Computed values

formula  symmetry  system  theory  remark  result
amorphous indium gallium oxide with an atomic In:Ga ratio of 2:1  -  In atom (bonded to 6 O; 3.81 Å from the defect) at an O vacancy (charge +2; the missing O was bonded to 4 In; nearest metals In at 2.2 Å, In at 2.4 Å, In at 2.6 Å, In at 2.7 Å and In at 3.5 Å)  LAK on r2SCAN geometries  such values missed their lab check, which had only other elements; a learned potential made the glass  quadrupole coupling C_Q of ¹¹⁵In 206 MHz
(110) face of silicon with F at a coverage of 4.8 nm⁻² substituting for H in an original termination of one H per outermost atom  -  recoil ejection of SiF from the surface, 9.502 eV center-of-mass recoil of SiF along the outward normal, with its Si atom 1.29 Å below the highest atom and 3 Si-Si bonds to the substrate, cell area 1.25 nm², T = 0 K, one trajectory  r2SCAN molecular dynamics  -  rise of the SiF (at 101.49 fs) 3.51 Å
Si₂Cl₆* scission to SiCl₂SiCl₃* + Cl* on Si-terminated IrSi (011) (axis convention b < a < c) precovered by 7.6 Si nm⁻²  -  surface cell area 1.57 nm²  harmonic transition-state theory on optB88-vdW//rev-vdW-DF2  the same calculation in rev-vdW-DF2 missed its lab check on clean surfaces' barriers; may be too fast, as any rise to the separated fragments isn't counted  log10 of the forward rate constant in s⁻¹ (200 °C) 10.0; log10 of the forward rate constant in s⁻¹ (300 °C) 10.3; log10 of the forward rate constant in s⁻¹ (400 °C) 10.6; log10 of the reaction probability per collision from the gas (300 °C) -0.8
Al(N(CH3)2)2(acac) adsorbed on Al-terminated Ni2Al3(10-11)  -  acac: acetylacetonate  detailed balance with unit sticking on optB88-vdW//rev-vdW-DF2  the same calculation in rev-vdW-DF2 missed its lab check on binding energies  log10 of the desorption rate constant in s⁻¹ (200 °C) -17.4; log10 of the desorption rate constant in s⁻¹ (300 °C) -10.6; log10 of the desorption rate constant in s⁻¹ (400 °C) -5.8
aluminum nitride  F4̄3m, no. 216  (100) cleavage, split across an interplanar gap of 1.09 Å, exposing nitrogen on one face and aluminum on the opposite face  r²SCAN  may depend on the slab's thickness  rigid separation energy (rigidly separated, far apart) 11.722 J/m²
Si_2O≡Si dangling bond near the Si(001)/SiO₂ interface  -  1.2 Å into the Si from interface 1, total charge 0, reaction: Si-F + H2O → Si-OH + HF  r2SCAN+rVV10  one path at one site in one model; not checked against measurements  energy of the initial state relative to the neutral passivated site alone and H2O in the gas -0.64 eV; energy of the transition state relative to the neutral passivated site alone and H2O in the gas 0.87 eV; energy of the final state relative to the neutral passivated site alone and H2O in the gas -0.23 eV
bare GaAs(110) surface  -  C atom (bonded to 3 H and N; C-N 1.45 Å; one of 6 alike) of intact adsorbed Sn(NMe2)4, 0.74 nm⁻² coverage  HSE06 ΔSCF on r2SCAN+rVV10 geometries  its lab check passed, but had no case like this; partly dissociated, with a bond stretched by over 18%  core-level C 1s binding energy (from the vacuum level of the adsorbate-free surface, calibrated to one measured line) 290.81 eV
wurtzite ZnO  P63mc  interstitial Al, charge +3  r²SCAN  rough, as an atom is too loosely held to be harmonic; its structure depends on the supercell's size  stretching force constant between Al and O (the nearest O) 16.7 eV/Å²; stretching force constant between Al and O (the 2nd to 3rd nearest O) 12.5 eV/Å²; stretching force constant between Al and O (the 4th nearest O) 10.6 eV/Å²; stretching force constant between Al and Zn (the nearest Zn) 4.6 eV/Å²
amorphous gallium zinc oxide with an atomic Ga:Zn ratio of 5:1  -  O atom (bonded to 2 Ga and 1 Zn; 2.76 Å from the defect) at an O vacancy with one H 2.4 Å away (charge -1; as H on metal; the missing O was bonded to 3 Ga; the metals nearest to the vacant site are Ga at 1.5 Å, Ga at 1.7 Å, Ga at 2.1 Å, Ga at 3.1 Å and Zn at 3.4 Å)  r²SCAN  not checked against measurements; a learned potential made the glass; metals trap two of the electrons; without the cell's charged background, about 0.2 eV higher per unit of positive charge; with the core hole its sign may differ  initial-state O 1s binding-energy shift (relative to its element's mean in the defect-free film) -0.45 eV; initial-state O 1s binding-energy shift (relative to the same atom without the defect) -0.02 eV
the aqueous equilibrium [Ba(H2O)9]²⁺ + C2H4O7P2⁴⁻ ⇌ [Ba(C2H4O7P2)(H2O)4]²⁻ + 5 H2O  -  ligand, in any protonation state: 1-hydroxyethane-1,1-diphosphonate  PBE0-D3(BJ)/SMD//B3LYP-D4 with no outer waters  the same calculation in ωB97M-V/SMD missed its lab check; the method's mean absolute error on like measurements is 10.0 log units  log10 of the binding constant at 25 °C 19.7
ferroelectric lithium tantalate  -  Bi_Ta  HSE  this charge state isn't settled  distance from the Bi atom to its nearest neighbour, O (charge +2) 2.00 Å; displacement of the Bi atom from the lattice site (charge +2) 0.21 Å
a-InGaZnO (In:Ga:Zn = 3:1:1)  -  O atom (neighbours Zn at 1.89 Å (which has 4 O), Zn at 1.94 Å (3 O), In at 2.05 Å (4 O); 2.42 Å from the defect) at an O vacancy holding one H (charge +1; as H on metal; the missing O was bonded to 2 In and 2 Zn; nearest metals Zn at 1.9 Å, Zn at 1.9 Å, In at 2.1 Å, In at 2.5 Å and Zn at 3.7 Å)  r²SCAN  not checked against measurements; a learned potential made the glass; without the cell's charged background, about 0.2 eV higher per unit of positive charge; with the core hole its sign may differ  initial-state O 1s binding-energy shift (relative to its element's mean in the defect-free film) -0.26 eV; initial-state O 1s binding-energy shift (relative to the same atom without the defect) 0.40 eV